Computed values

r²SCAN predicts that a nanosheet of monoclinic Cd1 I2 O2 Pb2 in C2/m (1-layer-thick film) has an electron affinity χ of 2.9 eV.

HSE06 predicts that the (11-20) face of trigonal C1 N2 O2 Y2 in P-3m1 (5.5 Å thick film) has an electron affinity χ of 1.4 eV.

LDA gives the (11-20) face of rhombohedral rubidium scandium sulfide (RbScS2) in R-3m (11.4 Å thick film) an electron affinity χ of 2.9 eV.

HSE06+D3 gives a sheet of MnS6F2 in C2/m (1 layer) (remark: not the ground state) an electron affinity χ of 3.5 eV.

HSE06 gives the (010) face of anticotunnite Li2O (9.3 Å thick film) an electron affinity χ of 0.9 eV.

r2SCAN+D3(BJ)-ATM predicts that the (010) face of monoclinic barium zinc phosphide (Ba3Zn2P4) in C2/m (4.3 Å thick film) has an electron affinity χ of 1.8 eV.

MGGAC gives the (100) face of tetragonal indium aluminum nitride (InAl4N5) in I-4 (10.6 Å thick film) an electron affinity χ of 4.7 eV.

r2SCAN+D4 gives a sheet of Bi2Sb4SeTe8 in C2/m (1 layer) an electron affinity χ of 4.3 eV.

r²SCAN gives the (001) surface of AgCuF3 in Pnma (8.3 Å film) (remark: doubtful) an electron affinity χ of 6.1 eV.

r²SCAN gives a nanosheet of As2 F12 Mn1 an electron affinity χ of 5.7 eV.

LDA predicts that a nanosheet of hexagonal At2 Sn1 in P63mc (2 monolayers) has an electron affinity χ of 4.3 eV.

PBEsol gives the (100) face of tetragonal cesium gold manganese bromide (Cs2AuMnBr6) in I4/mmm (3.9 Å thick film) an electron affinity χ of 4.9 eV.